Computed values

When the etch step (*O)3Si(OH) + HF(g) → (*O)3SiF + H2O(g) (HF replacing OH, with a neighbouring group of the surface as the proton's relay) on a-SiO2 with 4.1 OH/nm² (initial Si site coordination: 4 O at 1.60/1.63/1.64/1.64 Å, A_cell = 1.45 nm²) is calculated with transition-state theory on r2SCAN+rVV10 (remark: this method missed its lab check on barriers; one patch of a glass that a learned potential made; one site of one small amorphous model; the surface is metastable, as it has a lower form), the log10 of the rate of crossing the barrier in s⁻¹ (from the gas at 1 Torr, per free site, 250 °C) is -6.7, the log10 of the rate of crossing the barrier in s⁻¹ (from the gas at 1 Torr, per free site, 600 °C) is -3.5, the log10 of the rate constant of crossing the barrier in s⁻¹ (from the adsorbed state, 25 °C) is -13.0, the log10 of the rate constant of crossing the barrier in s⁻¹ (from the adsorbed state, 250 °C) is -2.4 and the log10 of the rate constant of crossing the barrier in s⁻¹ (from the adsorbed state, 600 °C) is 3.2.
When the etch step (*Si)2(*SiF)SiF + HF(g) → (*Si)2SiF2 + *SiHF (HF breaking the Si-Si dimer bond; doped with As; As in place of a subsurface Si, two bonds from the site) on F-terminated Si(100)-(2×1) (one F per dimer atom) (simulation box with 1.18 nm² in-plane area) is calculated with transition-state theory on HSE06-D3(BJ)//r2SCAN+rVV10 (remark: r2SCAN+rVV10 missed its lab check on barriers; a state is metallic, and so sensitive to the k-mesh; for very heavy doping, and the dopant's effect is uncertain by about 0.1 eV; its electronic state is in doubt), the log10 of the rate of crossing the barrier in s⁻¹ (from the gas at 1 Torr, per free site, 25 °C) is -18.7, the log10 of the rate of crossing the barrier in s⁻¹ (from the gas at 1 Torr, per free site, 250 °C) is -9.3, the log10 of the rate of crossing the barrier in s⁻¹ (from the gas at 1 Torr, per free site, 600 °C) is -4.2, the log10 of the rate constant of crossing the barrier in s⁻¹ (from the adsorbed state, 25 °C) is -14.0, the log10 of the rate constant of crossing the barrier in s⁻¹ (from the adsorbed state, 250 °C) is -2.7 and the log10 of the rate constant of crossing the barrier in s⁻¹ (from the adsorbed state, 600 °C) is 3.4.